Calculations on Ba$_{2}$ZrTaS$_{6}$ (space group P2$_{1}$/c) with r2SCAN yield an electric field gradient (EFG) V$_{zz}$ at barium nuclei of 3.43 ×10²¹ V/m², an electric field gradient asymmetry η at the barium nucleus of 0.77, a modulus of the barium nuclear quadrupole coupling e²Qq/h of 19.6 MHz and a highest pure quadrupole resonance frequency of barium of 10.7 MHz.
With r2SCAN, we obtain for Pd2CuAu (space group R3m) an electric field gradient (EFG) V$_{zz}$ at copper nuclei of -1.88 ×10²¹ V/m², an electric field gradient asymmetry η at the copper nucleus of 0.00, a modulus of the copper nuclear quadrupole coupling e²Qq/h of 10.0 MHz and a highest pure quadrupole resonance frequency of copper of 5.01 MHz.
Calculations on ScIrAl$_{2}$ (space group Cmcm) with r2SCAN yield an electric field gradient (EFG) V$_{zz}$ at scandium nuclei of -5.69 ×10²¹ V/m², an electric field gradient asymmetry η at the scandium nucleus of 0.75, a modulus of the scandium nuclear quadrupole coupling e²Qq/h of 30.3 MHz, a highest pure quadrupole resonance frequency of scandium of 6.10 MHz, an electric field gradient (EFG) V$_{zz}$ at aluminum nuclei of 2.12 ×10²¹ V/m² and an electric field gradient asymmetry η at the aluminum nucleus of 0.28.
Calculations on Cs6K3AlSb4 (space group P63/mmc) with r²SCAN+rVV10 yield an electric field gradient (EFG) V$_{zz}$ at cesium nuclei of 6.68 ×10²¹ V/m², an electric field gradient asymmetry η at the cesium nucleus of 0.11, a modulus of the cesium nuclear quadrupole coupling e²Qq/h of 0.554 MHz, a highest pure quadrupole resonance frequency of cesium of 0.119 MHz, an electric field gradient (EFG) V$_{zz}$ at potassium nuclei of -1.89 ×10²¹ V/m² and an electric field gradient asymmetry η at the potassium nucleus of 0.25.
With r2SCAN, we obtain for Ca$_{4}$Ga$_{2}$N (space group I4$_{1}$/amd) an electric field gradient (EFG) V$_{zz}$ at gallium nuclei of -3.96 ×10²¹ V/m², an electric field gradient asymmetry η at the gallium nucleus of 0.40, a modulus of the gallium nuclear quadrupole coupling e²Qq/h of 16.4 MHz, a highest pure quadrupole resonance frequency of gallium of 8.40 MHz, an electric field gradient (EFG) V$_{zz}$ at nitrogen nuclei of -0.24 ×10²¹ V/m² and an electric field gradient asymmetry η at the nitrogen nucleus of 0.00.
Calculations on PbCu$_{2}$GeS$_{4}$ (space group I-42m) with r2SCAN yield an electric field gradient (EFG) V$_{zz}$ at germanium nuclei of -1.29 ×10²¹ V/m², an electric field gradient asymmetry η at the germanium nucleus of 0.00, a modulus of the germanium nuclear quadrupole coupling e²Qq/h of 6.10 MHz, a highest pure quadrupole resonance frequency of germanium of 1.02 MHz, an electric field gradient (EFG) V$_{zz}$ at sulfur nuclei of 11.7 ×10²¹ V/m² and an electric field gradient asymmetry η at the sulfur nucleus of 0.37.
Calculations on LiInBr$_{4}$ (space group P-42c) with r²SCAN+rVV10 yield an electric field gradient (EFG) V$_{zz}$ at lithium nuclei of -0.012 ×10²¹ V/m², an electric field gradient asymmetry η at the lithium nucleus of 0.00, a modulus of the lithium nuclear quadrupole coupling e²Qq/h of 0.011 MHz, a highest pure quadrupole resonance frequency of lithium of 0.006 MHz, an electric field gradient (EFG) V$_{zz}$ at indium nuclei of 0.37 ×10²¹ V/m² and an electric field gradient asymmetry η at the indium nucleus of 0.85.
Calculations on ThRh$_{2}$Si$_{2}$ (space group I4/mmm) with r2SCAN yield an electric field gradient (EFG) V$_{zz}$ at thorium nuclei of -11.6 ×10²¹ V/m², an electric field gradient asymmetry η at the thorium nucleus of 0.00, a modulus of the thorium nuclear quadrupole coupling e²Qq/h of 869 MHz, a highest pure quadrupole resonance frequency of thorium of 261 MHz, an electric field gradient (EFG) V$_{zz}$ at rhodium nuclei of -2.87 ×10²¹ V/m² and an electric field gradient asymmetry η at the rhodium nucleus of 0.00.